formula & symmetry & case & functional & remark & result \\
\hline
2H-NbSe$_{2}$ & P6$_{3}$/mmc, #194 & Cl dopant on a Se site, 1 in 16 & rev-vdW-DF2 & doubtful: it includes the strain energy of another functional's geometry & energy of substitution -1.11 eV \\
orthorhombic CdP$_{2}$ & - & Tl dopant on a Cd site, 1 in 8 & DFT-PBEsol & - & energy of substitution 1.28 eV \\
LaIn2Sn & P4/mmm & Ba substituting for La, 1 in 8 & DFT-PBEsol & - & energy of substitution 0.94 eV \\
ordered AgTe$_{0.5}$S$_{0.5}$ & Cmc2$_{1}$, #36 & (100) surface, 8.9 Å film & DFT-HSE06 & - & calculated bandgap energy 1.61 eV \\
AlCu$_{2}$Zr$_{5}$ & I4/mmm, #139 & (100) surface, 8.6 Å film & DFT-r2SCAN & - & mean nearest-neighbour (NN) spacing 2.739 Å; slab thickness between the outermost nuclei 6.612 Å; minimum nearest-neighbour distance 2.617 Å \\
RhCaSi & P4/nmm, #129 & (100) surface, 6.1 Å film & DFT-r2SCAN & doubtful & mean density of states in a window of roughly ±0.2 eV centred on E$_{F}$ 0.647 states/eV per atom \\
GaIn$_{4}$ScN$_{6}$ & P3, #143 & Pb dopant on an In site (site 1 of 2), 1 in 12 & DFT-PBEsol & - & energy of substitution 1.96 eV \\
Sn$_{3}$ZrS$_{7}$Se & Pm, #6 & - & rVV10 & doubtful & directional harmonic mean hole mass ⟨1/m$_{h}$*⟩⁻¹ 0.500 m_0 \\
MoVO$_{5}$ & P4/n, #85 & La dopant on a Mo site, 1 in 4 & DFT-PBEsol & - & mean density of states in a window of roughly ±0.4 eV centred on E$_{F}$ 0.171 states/eV per atom; net spin magnetization integrated over the cell 0.000 Bohr magnetons; maximum local spin moment 0.000 Bohr magnetons \\
GaMnMoC & P6$_{3}$mc, #186 & B dopant on a C site, 1 in 8 & HISS & - & net spin magnetization integrated over the cell 21.26 Bohr magnetons; maximum local spin moment 3.456 Bohr magnetons \\
Cd5Hg7S10Se2 & Pm & - & PET-OMAD-S (machine-learned potential) & - & heat of formation -0.36 eV atom⁻¹ \\
NiPdPt$_{2}$Fe$_{6}$ & P4mm, #99 & - & DFT-r2SCAN & - & elastic modulus C$_{13}$ 165.5 GPa; elastic modulus C$_{33}$ 219.9 GPa; elastic modulus C$_{44}$ 89.05 GPa; maximum local spin moment 3.299 Bohr magnetons; Poisson's ratio (Hill) 0.373 \\
Rh$_{4}$IrV & Cmmm, #65 & - & DFT-HSE06 & - & calculated bandgap energy 0.00 eV \\
MnLu$_{2}$Se$_{4}$ spinel & - & S dopant on a Se site, 12.5% S & DFT-PBEsol & - & net spin magnetization integrated over the cell 10 Bohr magnetons; maximum local spin moment 4.226 Bohr magnetons \\
Y$_{2}$Mg$_{4}$Ca$_{3}$ & - & (0001) surface slab, about 10 Å thick (on the ordered crystal's own axes) & DFT-HSE06 & doubtful: this k-mesh is coarse for a metal & electron work function 2.65 eV \\
AmRbO$_{2}$F$_{2}$ & R$\bar{3}$m, #166 & (11$\bar{2}$0) surface, 8.5 Å film & DFT-HSE06 & - & maximum local spin moment 3.527 Bohr magnetons \\
HfCu$_{2}$Ba$_{2}$S$_{5}$ & C2/m, #12 & - & DFT-HSE06 & - & calculated direct gap E$_{g}$,dir 1.332 eV; directional harmonic mean hole mass ⟨1/m$_{h}$*⟩⁻¹ 0.548 m_0 \\
Ti5TaAl2C4 & P-3m1 & - & N12 & - & mean density of states in a window of roughly ±0.4 eV centred on E$_{F}$ 0.365 states/eV per atom \\
KCrS2 & P-3m1 & (10-10) surface, 12.4 Å film & DFT-PBEsol & - & CBM depth below vacuum 3.04 eV \\
In$_{4}$As$_{3}$PS$_{8}$Se$_{8}$ & C2, #5 & - & DFT-PBEsol & - & electron band mass 0.69 m_0 \\
Pt2Co5Al7 & P2/m & - & DFT-HSE06 & - & calculated bandgap energy 0.00 eV \\
Mn$_{5}$VTa$_{4}$ & P4/mmm, #123 & (101) surface, 8.8 Å film & DFT-PBEsol & - & electron work function 3.98 eV \\
Ag$_{6}$Pd$_{2}$Mg & C2/m, #12 & (001) surface, 6.0 Å film & DFT-PBEsol & - & surface energy per unit area 1.30 J m⁻² \\
ordered Hf$_{0.5}$Zr$_{0.5}$Ir$_{3}$ & P4/mmm, #123 & Ti dopant on a Zr site, 1 in 4 & DFT-PBEsol & - & energy of substitution 0.15 eV \\